Calculated properties

Compound; Symmetry; Case; Functional; Remark; Result
ordered Hf0.5Zr0.5O2; I-4m2, No. 119; [110], [001] shear strain component = +1.5%; DFT (r2SCAN); -; "energy difference ΔE with respect to the unstrained lattice 0.236 meV per atom; shear component of the stress tensor 0.357 GPa"
N7Ti3Zr4; C2/m, No. 12; +1% biaxial strain parallel to (001); MACE-MPA-0 (machine-learned potential); -; "energy difference ΔE with respect to the unstrained lattice 2.943 meV per atom; average in-plane stress (σ_xx + σ_yy)/2 (tensile > 0) 4.203 GPa"
Br2CoCrS2; -; two-dimensional structure, in-plane ε_xx = ε_yy = -1.6%; PET-OMat-S (machine-learned potential); -; "energy difference ΔE with respect to the unstrained lattice 4.412 meV per atom; avg. in-plane σ_2D (tension > 0) -1.699 N/m"
WC-type MoP; -; [1-100], [11-20] shear strain component = +3.38%; CHGNet 0.3.0 (machine-learned potential); -; "energy difference ΔE with respect to the unstrained lattice 1.655 meV per atom; shear component of the stress tensor 1.090 GPa"
Cd2Cl3Hg2I5; Pmm2, No. 25; +3% equibiaxial strain in (001), other strain components zero; PET-OMAD-S+D3(BJ) (machine-learned potential); doubtful: it relaxed to a cell whose proportions differ from the given one's by over 8%; "energy difference ΔE with respect to the unstrained lattice 9.279 meV per atom; average in-plane stress (σ_xx + σ_yy)/2 (tensile > 0) 1.423 GPa"
CuAl2-type AgIn2; -; +0.8% biaxial strain parallel to (001); PET-OMAD-S (machine-learned potential); -; "energy difference ΔE with respect to the unstrained lattice 0.675 meV per atom; average in-plane stress (σ_xx + σ_yy)/2 (tensile > 0) 0.621 GPa"
Ta3NbO10; Pm; -1.6% biaxial strain in the (001) plane; DFT (LDA); doubtful; energy difference ΔE with respect to the unstrained lattice 9.685 meV per atom
cubic Br3CsSn; Pm-3m, No. 221; -1.2% biaxial strain parallel to (111); DFT (PBEsol); -; "energy difference ΔE with respect to the unstrained lattice 0.804 meV per atom; average in-plane stress (σ_xx + σ_yy)/2 (tensile > 0) -0.282 GPa"
CdI2-type HfSe2; -; +3% equibiaxial strain in (0001), other strain components zero; CHGNet 0.3.0+D3(BJ) (machine-learned potential); -; "energy difference ΔE with respect to the unstrained lattice 9.985 meV per atom; average in-plane stress (σ_xx + σ_yy)/2 (tensile > 0) 1.984 GPa"
MoS8SnW2; P3m1, No. 156; uniaxial [11-20] strain of -3%; r2SCAN+D3(BJ); -; "energy difference ΔE with respect to the unstrained lattice 11.83 meV per atom; σ (uniaxial, tension positive) -6.684 GPa"
AlCNbTi; P-6m2, No. 187; +0.8% biaxial strain parallel to (0001); PET-OMAD-S (machine-learned potential); -; "energy difference ΔE with respect to the unstrained lattice 1.668 meV per atom; average in-plane stress (σ_xx + σ_yy)/2 (tensile > 0) 2.366 GPa"
I6Pb2Sn; P-3m1, No. 164; +1.5% biaxial strain parallel to (0001); rVV10; -; "energy difference ΔE with respect to the unstrained lattice 1.533 meV per atom; average in-plane stress (σ_xx + σ_yy)/2 (tensile > 0) 0.390 GPa"
O6Sn2TiZr; Amm2, No. 38; -1.5% biaxial strain parallel to (001); DFT (r2SCAN); -; "energy difference ΔE with respect to the unstrained lattice 5.582 meV per atom; average in-plane stress (σ_xx + σ_yy)/2 (tensile > 0) -4.141 GPa"
CdZnSe2; P3m1; -0.5% biaxial strain in the (0001) plane; Stillinger-Weber (force field); -; "energy difference ΔE with respect to the unstrained lattice 0.509 meV per atom; average in-plane stress (σ_xx + σ_yy)/2 (tensile > 0) -0.657 GPa"
C6GeSi5; P3m1, No. 156; -4.5% equibiaxial strain in (0001), other strain components zero; SevenNet-l3i5 (machine-learned potential); -; "energy difference ΔE with respect to the unstrained lattice 80.58 meV per atom; average in-plane stress (σ_xx + σ_yy)/2 (tensile > 0) -29.11 GPa"
Ge3Si5; P3m1; +3.38% shear strain between [1-100] and [0001]; Tersoff (force field); -; "energy difference ΔE with respect to the unstrained lattice 3.698 meV per atom; shear component of the stress tensor 1.666 GPa"